Simulation summary

According to r2SCAN, the (11-20) surface plane of CNb2P (space group P63/mmc, #194) (thickness t = 8.2 Å) has a density of states within about 0.2 eV of the Fermi energy of 0.592 states/eV per atom.
According to PBE, CdO2Zn (space group Cm, #8) (+3% biaxial strain in the (10-10) plane, indexed on the ordered cell) has an a of 5.709 Å, a lattice constant b of 3.520 Å and a lattice constant c of 6.120 Å.
At the r2SCAN level, CuLaO4Sr (space group I4mm, #107) (remark: doubtful: it includes the strain energy of another functional's geometry) shows an E_form of -2.5 eV per atom.
Measurements on O2Zr (tetragonal, P42/nmc) find a mean surface energy of 0.9 J/m² (powder, nanostructure, surface enthalpy, nanocrystalline, area from XRD crystallite size, oxide melt solution calorimetry). At the PBE level, the (100) surface plane of t-O2Zr (thickness t = 7.1 Å) (remark: doubtful: it includes the strain energy of another functional's geometry) shows a surface energy γ of 0.9 J/m^2.
According to r2SCAN, Pt3Ge2 (space group Cmcm) has a density of states within about 0.4 eV of the Fermi energy of 0.363 states/eV per atom.
According to PBE, a neutral missing W atom in a sheet of SSeW (supercell of 36 atoms) (remark: doubtful) has an ionization potential (IP) of 5.6 eV.
At the PBEsol level, BInPSb (space group P3m1, #156) shows an a of 3.877 Å, a lattice constant c of 6.598 Å, a ρ_calc of 5.383 g/cm³, a mean nearest-neighbour distance of 2.198 Å and a minimum distance between any two atoms of 1.974 Å.
At the r2SCAN level, Al2InGaP4 (space group Pm) shows a bulk modulus B_0 of 83 GPa.
At the PBEsol level, the (110) surface of ScInN2 (space group P4/mmm) (9.1 Å film) shows a mean nearest-neighbour distance of 2.212 Å, a height difference between the highest and lowest nuclei in the film of 6.943 Å and a minimum distance between any two atoms of 2.139 Å.
At the PBEsol level, the (10-10) surface plane of CNNb2 (space group R-3m, #166) (thickness t = 4.5 Å) shows a surface energy γ of 3.1 J/m^2.
According to LDA, a neutral missing Te atom (site 6 of 6) in a sheet of BiSb3Te6 (supercell of 20 atoms) has a vertical height h between the lowest and highest atoms of 7.292 Å, a mean radial shift ⟨Δr⟩ of the defect's first neighbours (negative if inward) of -0.062 Å and a greatest distance moved by any host atom of 0.219 Å.
According to rev-vdW-DF2, Li2NbS4Sc (space group P2/m, #10) has a calculated VBM–CBM gap of 0.0 eV.
According to HSE06@PBE, S5SeSn2Zr (space group P3m1, #156) has a calculated widest DOS gap near the Fermi level E_F of 1.423 eV and a calculated gap between the highest occupied and lowest unoccupied levels of 1.423 eV.
According to r2SCAN+SOC, a neutral native W interstitial in MoNbS8W2 (space group P-6m2, #187) (36-atom simulation cell, with respect to the elemental phases) (remark: doubtful: it includes the strain energy of another functional's geometry) has an E_f of 3.4 eV.
At the r2SCAN level, the (11-20) surface of Mo2N (space group R-3m) (5.8 Å film) shows a density of states within about 0.2 eV of the Fermi energy of 0.681 states/eV per atom.
At the LDA level, the (110) surface of InN (space group F-43m) (7.1 Å film) shows a surface energy γ of 1.6 J/m^2.